Simulation summary

compound	symmetry	method	result	observed
FeTiO3	Cmcm	HSE06	max abs(m) in Fe atomic spheres 3.29 μB	FeTiO3 (R-3): ordered moment 4 μB (for Fe, approximate, neutron diffraction)
CoZr6N4	Cmcm	HSE06	max abs(m) in Co atomic spheres 1.59 μB	-
Ba2CoTeO6	Fm-3m, cubic	HSE06	max abs(m) in Co atomic spheres 2.65 μB	-
CoB2S4O16	P21/c, monoclinic	HSE06	max abs(m) in Co atomic spheres 2.66 μB	-
Cr2RhWO8	Cmmm	HSE06	max abs(m) in Cr atomic spheres 2.33 μB; max abs(m) in Rh atomic spheres 0.36 μB; max abs(m) in O atomic spheres 0.18 μB	-
RbK3Os2O6	P-3	HSE06	max abs(m) in Os atomic spheres 0.73 μB; max abs(m) in O atomic spheres 0.18 μB	-
BiPdCl6	C2/m	HSE06	max abs(m) in Pd atomic spheres 0.51 μB	-
CaPbCu2F8	I-4, tetragonal	HSE06	max abs(m) in Cu atomic spheres 0.82 μB	-
SrAg3Pd4O12	Im-3, cubic	HSE06	max abs(m) in Pd atomic spheres 0.47 μB; max abs(m) in Ag atomic spheres 0.12 μB	-
KTi4Cl11	P1, triclinic	HSE06	max abs(m) in Ti atomic spheres 1.48 μB	-
RuIrO4	I41md, tetragonal	HSE06	max abs(m) in Ru atomic spheres 1.01 μB; max abs(m) in Ir atomic spheres 0.38 μB	-
Ag2Br3Cl	Pm, monoclinic	HSE06	max abs(m) in Ag atomic spheres 0.35 μB; max abs(m) in Br atomic spheres 0.29 μB; max abs(m) in Cl atomic spheres 0.21 μB	-
Sr2FeTcO6	I4/m, tetragonal	HSE06	max abs(m) in Fe atomic spheres 4.01 μB; max abs(m) in Tc atomic spheres 1.04 μB	-
Pb2CuCl6	P21/c, monoclinic	HSE06	max abs(m) in Cu atomic spheres 0.66 μB	-
C6H4CuN6O2	P21/m	HSE06	max abs(m) in Cu atomic spheres 0.73 μB	-
Mg30TiVO32	P4/mmm, tetragonal	HSE06	max abs(m) in V atomic spheres 2.19 μB; max abs(m) in Ti atomic spheres 1.29 μB	-